{"compound": "oxygen vacancy after NH addition in the near-interface region of an all-amorphous SiO2-on-InGaZnO4 stack (model #2)", "system": "depth in a-InGaZnO4 = 2.3 Å, relative to interface 1", "method": "HISS", "remark": "one site in one model; the defect moves or rebonds away from this site; an unsure charge correction; a lower structure may be missing; the passivant doesn't stay bonded at the defect; includes a wider rearrangement of the stack; not checked against measurements", "defect passivation energy versus isolated N2 and H2 molecules, negative if exothermic, EF at mid-gap of amorphous InGaZnO4 [eV]": 1.55, "passivation reaction energy using NH3 as the source and giving off H2 (negative for exothermic), with EF at mid-gap of amorphous InGaZnO4 [eV]": 2.77}
{"compound": "amorphous InGaZnO4 (cooled at 270 K/ps)", "system": "O atom (bonded to 2 In and 1 Ga; 3.11 Å from the defect) at an O vacancy holding one H (charge +1; as H on metal; the missing O was bonded to 2 In, 1 Ga and 1 Zn; nearest metals Ga at 1.8 Å, In at 2.2 Å, In at 2.3 Å, Zn at 2.4 Å and In at 3.6 Å)", "method": "HSE06 on r2SCAN geometries", "remark": "such values missed their lab check; a learned potential made the glass", "C_Q (e²qQ/h) of ¹⁷O [MHz]": 4.45}
{"compound": "Ti at the fcc Al Σ5 (310)[001] symmetric tilt GB", "system": "one segregated atom for every 1.01 nm² of boundary", "method": "DFT (PBEsol)", "remark": "the same calculation in r2SCAN missed its lab check; may depend on the cell's size", "impurity segregation energy from substitutional solution in bulk aluminum, energetically most favourable site (negative if bound) [eV]": 0.06}
{"compound": "amorphous mixed oxide of indium, gallium and zinc in the atomic proportions 4:2:3", "system": "Ga atom (bonded to 4 O; 3.59 Å from the defect) at interstitial H (charge +1; as a hydroxyl; nearest metals Zn at 2.4 Å, In at 2.4 Å, In at 2.7 Å, In at 2.8 Å and In at 3.0 Å)", "method": "DFT (r2SCAN)", "remark": "such values missed their lab check; a learned potential made the glass", "⁷¹Ga quadrupolar coupling constant C_Q [MHz]": -9.3, "quadrupole asymmetry parameter η": 0.56}
{"compound": "tungstenite (WS2)", "space_group": "P63/mmc", "system": "defect pair of H in an interstitial position and H in an interstitial position, 2H polytype, at the measured lattice, charge 0, C2h symmetry", "method": "RPBE", "H–H bond length at the defect [Å]": 0.754}
{"compound": "interstitial H near the interface of h-BN on monolayer MoS2", "system": "3.6 Å into the h-BN from interface 2, bonded to 1 N at charge +1, bonded to 2 B at charge -1", "method": "HSE06+D3(BJ)", "remark": "one site in one model; a metastable level; not converged with the cell's size; this method missed its lab check", "CTL (0/-1) referenced to the VBM of single-layer MoS2 [eV]": 1.84, "transition level below conduction band of monolayer MoS2 (0/-1) [eV]": 0.28, "transition level above valence band of h-BN (0/-1) [eV]": 2.24, "transition level below conduction band of h-BN (0/-1) [eV]": 3.29}
{"compound": "amorphous SiO2 with a surface OH density of 4.1 nm⁻²", "system": "band of the bend of OH bonded to Si (mixed with the rock of CH3 bonded to N; the higher in wavenumber of 2 such; one mode per cell) at the reacting site after the step O-H* + SiMe3(NMe2) → O-SiMe2(NMe2)* + CH4, supercell cross-section 1.5 nm²", "method": "r2SCAN+rVV10", "remark": "one small patch, and a learned potential made the glass; noisy force constants; the product may have lower forms", "relative weight of the specified vibration in the band [%]": 53}
{"compound": "adsorbate-free Mo (110) facet", "system": "F atom (in F4Mo; bonded to Mo, and to Mo of the surface; one of 3 alike) of reacted MoF6 (split into F4Mo (on Mo) and 2 × F (on Mo)), surface coverage 0.89 nm⁻²", "method": "r2SCAN+rVV10", "remark": "other products may be lower", "r(F-Mo) [Å]": 2.01, "bond length between adsorbate F and surface Mo [Å]": 2.18, "vertical distance above the highest heavy atom of the adsorbate-free surface [Å]": 2.3}
{"compound": "bare (0001) face of ruthenium", "system": "reaction BuCCH → C6H9* + H* (by C-H scission; BuCCH = 1-hexyne), simulation cell cross-section 1.01 nm²", "method": "r2SCAN+rVV10", "remark": "not checked against measurements", "reaction energy from the separated reactants to the adsorbed products [eV]": -3.86}
{"compound": "a free-standing (001) film of 6 cation layers cut from polar orthorhombic (Pca21) HfO2", "system": "polar axis c, with 3 H2O taken up on each face per 26 Å² cell, faces named by its polarization as cut", "method": "one-shot HSE06 on r2SCAN+rVV10 orbitals and geometries", "remark": "not checked against measurements", "energy of the parent bulk crystal relative to the bulk monoclinic (P21/c) phase [meV per cation]": 71.9}
{"compound": "an antiparallel bilayer of SnSe2 in AbC AcB stacking", "system": "sites lettered from the bottom, anions in capitals, in an applied vertical field D/ε0, positive upward, atoms held fixed, steps are vacuum above minus below, without the applied field's own drop", "method": "r2SCAN+rVV10", "remark": "not checked against measurements", "ΔV at D/ε0 = 2 V/nm [mV]": 2144.5}
{"compound": "subsurface F_i beneath Al/Sc-terminated Al3Sc(111)", "system": "weakest-bound F at 4.6 atoms/nm² (4/cell), most stable site at 2.15–4.3 Å depth, others still adsorbed", "method": "rev-vdW-DF2", "remark": "this method missed its lab check on pure metals", "energy difference ΔE with respect to F at the surface adsorption site [eV]": 2.24}
{"compound": "amorphous mixed oxide of indium, gallium and zinc in the atomic proportions 1:1:4", "system": "O atom (bonded to 1 In and 3 Zn; 3.62 Å from the defect) at interstitial H (charge -1; as a hydroxyl; nearest metals Ga at 2.5 Å, Zn at 2.7 Å, In at 2.8 Å, Ga at 3.4 Å and Zn at 3.6 Å)", "method": "LAK on r2SCAN geometries", "remark": "such values missed their lab check; a learned potential made the glass; metals trap two of the electrons, and in HSE06 such forms are almost never as stable as charge +1; includes a lasting rearrangement of the glass", "C_Q (e²qQ/h) of ¹⁷O [MHz]": 2.16}
{"compound": "isolated Cu adatom on Cu(100) with 0.25 ML of Pb substituted into the surface layer", "method": "DFT (PBEsol)", "remark": "not checked against measurements; the adatom is metastable, as it's lower once it enters or rearranges the surface; the added element's arrangement is assumed", "minimum activation energy for surface diffusion by hopping [eV]": 0.459, "adatom–substrate atom exchange barrier [eV]": 0.322}
{"compound": "a 2-atom Al cluster on Si(100)-(2×1), with one H on each dimer atom", "system": "lowest form found, including any reaction with the surface", "method": "r2SCAN+rVV10", "remark": "it reacts with the surface, and a lower structure may well be missing", "shortest intracluster Al–Al distance [Å]": 2.60, "nearest-neighbor distance to a surface H atom [Å]": 1.59, "net Bader charge of the cluster [e]": 1.78, "total Hirshfeld spin moment of the cluster [μ_B]": 0.0, "E_adh (vs. isolated cluster at its as-adsorbed geometry, positive if bound) [eV]": 2.46}
{"compound": "a parallel bilayer of InSe midway between AbbA BccB and AbbA CaaC stacking", "system": "at +2% biaxial strain, sites lettered from the bottom, anions in capitals", "method": "r2SCAN+rVV10", "remark": "not checked against measurements", "total energy minus that of the AbbA BccB stacking sequence [meV per unit cell]": 21.90, "d_int (distance between the layers' facing atomic planes) [Å]": 3.229}